At the DFT-HSE06 level, CuIn$_{2}$LiTe$_{4}$ (space group I-4, No. 82) shows a calculated minimum vertical gap between the valence and conduction bands of 1.57 eV and a calculated band gap with SOC of 1.30 eV. According to r2SCAN+U, LiCr(CO3)2 (space group R-3) has a formation energy from the elements of -1.94 eV atom⁻¹.